First-principles data

compound	space group	system	method	remark	result
polar orthorhombic (Pca21) Hf0.5Zr0.5O2 with La on 6.25% of the cation sites and Ta on 6.25% of the cation sites	-	clamped to the polar phase's (001) plane at -2% biaxial strain, in its own lowest orientation, one quasi-random Hf14Zr14La2Ta2O64 cell	r2SCAN+rVV10	not checked against measurements	energy referenced to the polar Pca21 film -22.3 meV per formula unit
molybdenite (molybdenum disulphide)	P6_3/mmc, hexagonal	N–O complex (N_{S}–O_{S}), 2H polytype, at the measured lattice, charge -1, C3v symmetry, local vibrational mode: the 3rd highest of 3, shared by the defect's N and O	DFT-r2SCAN	-	fractional contribution of the defect's oxygen atom to the kinetic energy of the mode 0.42; fractional contribution of the defect's nitrogen atom to the kinetic energy of the mode 0.30; kinetic energy fraction of the mode localised on the largest contributor of the 3 Mo neighbours at 2.02 Å from the defect N 0.07; 2nd highest kinetic energy distribution (KED) fraction among the 3 molybdenum atoms 2.02 Å from the defect's nitrogen 0.06; fraction of the mode's kinetic energy on a Mo atom 2.02 Å from the defect's N atom (3rd largest fraction among 3 such atoms) 0.06; tilt of the defect O atom's oscillation direction away from the c-axis 1 deg
diffusion of the Ni vacancy along the coincidence interface of Si-terminated NiSi2(111) with Ta-terminated WC-type TaN(0001)	-	lattices matched 7:12 by surface cells, in-plane rotation 10.9°, TaN lattice strained to fit by -1% and -1%	DFT-r2SCAN	this method missed its lab check; an idealized interface	Em along [-101] 1.62 eV; Em along [1-21] 1.62 eV; lowest activation energy for migration along the boundary minus that in the bulk -0.60 eV; migration barrier in the easiest direction minus the bulk's, plus the segregation energy -1.18 eV
Ga vacancy near the GaAs(110)/HfO2 interface	-	in GaAs, 7.1 Å off interface 2, lower face (110) of GaAs against HfO2, bonded to 4 As	DFT-HSE06	one site in one model; the defect moves or rebonds away from this site; this method missed its lab check	isotropic HFCC (69Ga) of the atom with the largest spin population, charge state 0 1957.0 MHz
*Si(CH3)3(OC(CH3)(CHC(CH3)(O))) → *acac + *Si(CH3)3 step on nickel (111)	-	acac: acetylacetonate	harmonic transition-state theory on optB88-vdW//rev-vdW-DF2	the same calculation in rev-vdW-DF2 missed its lab check on barriers	log10 of the forward rate coefficient in s⁻¹ at 200 °C 0.0; log10 of the forward rate coefficient in s⁻¹ at 300 °C 2.2; log10 of the forward rate coefficient in s⁻¹ at 400 °C 3.7; base-10 logarithm of the per-site reverse rate constant in s⁻¹ at 300 °C and unit coverages 3.9; log10 of the reaction probability per gas-surface collision at 300 °C -1.3
reaction H2* → 2 H* on Si-terminated PtSi(011) (axes b < a < c) precovered with 11.4 F per nm²	-	in-plane cell area 1.58 nm²	optB88-vdW//rev-vdW-DF2	the same calculation in rev-vdW-DF2 missed its lab check on clean surfaces' barriers; the surface itself rearranges; the layer rearranges into a lower form than its reference; an adsorbed state may be short-lived; the layer has a lower arrangement that the search missed; counts from the reactant's rearranged layer; the search may have missed a lower arrangement of the layer; may include a further rebuilding of the surface; the layer is metastable	forward activation barrier from the adsorbed reactant 1.56 eV
magnesium aluminum oxide	Fd-3m, cubic	spinel, [111] tension, all other stress components relaxed	DFT-r2SCAN	-	length of the most stretched Mg–O bond at 0% tensile strain 1.938 angstrom; length of the most stretched Mg–O bond at 1% tensile strain 1.951 angstrom; length of the most stretched Mg–O bond at 2.5% tensile strain 1.972 angstrom; length of the most stretched Mg–O bond at 5% tensile strain 2.013 angstrom; length of the most stretched Mg–O bond at 7.5% tensile strain 2.059 angstrom; length of the most stretched Mg–O bond at 10% tensile strain 2.120 angstrom
cleavage of the Ti–O bond of the titanium silicate cluster model Ti(OH)3-OSi(OH)3 by OH⁻ in water	-	3 additional explicit water molecules, 1 M etchant, hydrolysis	ωB97M-V/SMD//B3LYP-D4	this method missed its lab check; the change with temperature is unreliable; the vibrations don't confirm a saddle; the metal has fewer neighbors than in many solids, so may react far more easily than its film; the metal may hold too few waters; ωB97M-V's barriers on metals are below measured ones; forms with a further bridge, which can be much lower, were left out	ΔG‡(80 °C, largest rise from reactants or any earlier minimum) 34.4 kJ mol⁻¹; log10 of the Eyring rate constant per bond (s⁻¹) at 80 °C and 1 M etchant 7.8
threefold-coordinated Ge atom with one dangling bond and three O neighbours, near the interface between GeO2 and Ge(001)	-	3.7 Å into the amorphous GeO2 from interface 2, total charge 0, reaction: Ge-Cl + H2O → Ge-OH + HCl	DFT-r2SCAN	one path at one site in one model; an end point may not be fully relaxed; only H's modes are counted, with one too many at the saddle; not checked against measurements	zero-point energy contribution to the forward reaction barrier for hydrogen (¹H) -0.129 eV; zero-point energy contribution to the forward reaction barrier for deuterium -0.091 eV; change in reverse barrier height due to zero-point energy, H case -0.028 eV; zero-point shift of the backward barrier, ²H -0.020 eV; ZPE correction to the reaction energy (H) -0.101 eV; ΔZPE of reaction for D -0.072 eV
amorphous InGaZnO_x (In/Ga/Zn molar ratio 3/1/1)	-	O atom (bonded to 3 In; 3.32 Å from the defect) at an O vacancy (charge +2; the missing O was bonded to 2 In and 1 Ga; nearest metals Ga at 2.1 Å, In at 2.2 Å, In at 2.3 Å, In at 3.2 Å and Zn at 3.3 Å)	DFT-r2SCAN	such values missed their lab check; a learned potential made the glass; includes a lasting rearrangement of the glass; the sign means little, as η is near 1	¹⁷O quadrupole coupling C_Q (eQV_zz/h) 3.90 MHz; EFG asymmetry parameter η 0.91
planar-constrained hexagonal h-Al0.75Sc0.25N with 2.08% of the cations replaced by Zn and 2.08% by Zr	-	0 GPa, Al34Sc12ZrZnN48 quasirandom supercell, single configuration	r2SCAN+rVV10	-	effective coordination of Al atoms 4.5; average length of bonds to Al 1.968 angstrom; effective coordination of Sc atoms 4.9; average length of bonds to Sc 2.107 angstrom; effective coordination of Zn atoms 4.4; average length of bonds to Zn 2.061 angstrom
Mo interstitial in a-GeSe	-	charge +6 e, most stable site in each amorphous cell, cell-averaged	DFT-r2SCAN	this method missed its lab check; a learned potential made the glass; an electronic state is unsure	nearest-neighbor distance of Mo 2.42 angstrom
low-density amorphous InGaZnO4 (5.24 g/cm³)	-	O atom (neighbours In at 2.07 Å (which has 5 O), In at 2.13 Å (6 O), In at 2.15 Å (5 O)), defect-free, melt-quenched sample 6, broadened by 1 eV, energy scale aligned to the experimental peak of ZnO	r2SCAN with a full core hole	not checked against measurements; a learned potential made the glass	oxygen K-edge photoabsorption cross section at peak 1 of 5 0.98 Mb; O K-edge absorption cross section at the 2nd of 5 peaks 0.67 Mb; σ_abs at the 3rd of 5 O K-edge peaks 0.71 Mb; cross section at the 4th of 5 maxima in the O K-edge XANES 0.59 Mb; cross section at the 5th of 5 maxima in the O K-edge XANES 0.40 Mb
SiO2(101) (α-cristobalite, 4.9 single silanols/nm²)	-	reaction Si-O-H* + SiCl4 → Si-O-SiCl3* + HCl (next cycle's ligand exchange; following O-H* + SiCl4 → O-SiCl3* + HCl and then O-SiCl3* + H2O → O-SiCl2(OH)* + HCl and then O-SiCl2(OH)* + H2O → O-SiCl(OH)2* + HCl and then O-SiCl(OH)2* + H2O → O-Si(OH)3* + HCl; the grafted Si is bonded to one O of the surface), in-plane supercell area of 1.63 nm²	RPBE//r2SCAN+rVV10	r2SCAN+rVV10 missed its lab check on barriers; a higher saddle may lie on the way	ΔE‡ relative to the adsorbed reactants 1.00 eV; transition-state energy relative to the separated reactants 1.28 eV; E(TS) − E(adsorbed products) 1.16 eV; overall barrier height including desorption, max(Ej − Ei) over all states i and later states j 1.28 eV
the reaction AlH2(MeCp)* → AlH(MeCp)* + H* on Al-terminated D023-ZrAl3(110)	-	-	harmonic transition-state theory on optB88-vdW//rev-vdW-DF2	the same calculation in rev-vdW-DF2 missed its lab check on barriers	log10 of the forward rate coefficient in s⁻¹ at 200 °C 9.4; log10 of the forward rate coefficient in s⁻¹ at 300 °C 10.2; log10 of the forward rate coefficient in s⁻¹ at 400 °C 10.7; base-10 logarithm of the per-site reverse rate constant in s⁻¹ at 300 °C and unit coverages 11.7; log10 of the reaction probability per gas-surface collision at 300 °C 0.0
amorphous InGaZnO_x (In/Ga/Zn molar ratio 3/2/1)	-	O atom (bonded to 1 In and 2 Zn at 1.89 to 2.00 Å), quenched structure 8, no defects	LAK on r2SCAN geometries	such values missed their lab check; a learned potential made the glass; the sign means little, as η is near 1	¹⁷O quadrupole coupling C_Q (eQV_zz/h) 4.01 MHz